Simulation summary

Crystal	Space group	System	Method	Result
orthorhombic Li$_3$ClI$_2$	Imm2	+1.5% biaxial strain in the (001) plane	r2SCAN	strain energy 0.603 meV atom⁻¹; average in-plane normal stress (+ tensile, − compressive) 0.220 GPa
In3NAs2	P3m1	+3% uniaxial strain along [0001]	PBEsol	electronic density of states near the Fermi level (within about 0.2 eV) 0.158 states/eV per atom; orientationally averaged unscreened plasma frequency 1.604 eV; free-carrier plasma energy in the ab plane 1.799 eV; intraband plasma frequency ω$_p$ (E ∥ c) 1.115 eV; directionally averaged resistivity–mean free path product 79.00 10⁻¹⁶ Ω m²; (ρλ)_ab 63.44 10⁻¹⁶ Ω m²